First-principles data

With SevenNet-l3i5 (machine-learned potential), we obtain for MgZr<sub>2</sub>Pt<sub>9</sub> in P4/mmm a Hill shear modulus of 67.56 GPa, an isotropic Young's modulus in the Voigt–Reuss–Hill (VRH) scheme of 182.5 GPa, a C<sub>11</sub> of 277.8 GPa, a C<sub>12</sub> of 167.6 GPa, a C<sub>13</sub> of 167.2 GPa and a C<sub>33</sub> of 277.2 GPa.
Calculations on Ni5Ge in C2/m with MACE-MPA-0 (machine-learned potential) yield a Hill shear modulus of 65.00 GPa, an isotropic Young's modulus in the Voigt–Reuss–Hill (VRH) scheme of 175.4 GPa, a polycrystalline Poisson's ratio ν (Hill average) of 0.349, an aggregate compressional wave velocity V<sub>P</sub> of 5.575 km s⁻¹, a polycrystalline shear wave velocity of 2.685 km s⁻¹ and a θ<sub>D</sub> from the mean sound velocity of 401.2 K.